Computed values

ordered LuIn0.5Ga0.5N2 in Amm2, No. 38; r2SCAN; me* 0.23 m_e
NbRuIrCo in Pmmm, No. 47, under 4.5 GPa pressure; HSE06; density of electronic states g(E) within roughly 0.2 eV on either side of the Fermi level 0.459 states/eV per atom; ⟨vF⟩ 6.042 10⁵ m/s
KSbTe2 in R3m; r2SCAN; cell volume per atom 36.1 Å3/atom
CaVZnF6 in P312, No. 149, lattice parameters set to SrVZnF6 values; PBEsol; lowest zone-center optical phonon frequency (negative if imaginary) 126.3 cm⁻¹